DFT results

| formula | space group | theory | formation enthalpy [eV/atom] |
|---|---|---|---|
| InSeSn2Te2 | Imm2, No. 44 | r²SCAN | -0.32 |
| CdO2P2Th2 | P-4m2, No. 115 | r²SCAN | -2.37 |
| Rh2TeO6 | Pnnm | r²SCAN | -0.99 |
| TmAgSe2 | P-3m1 | r²SCAN | -1.41 |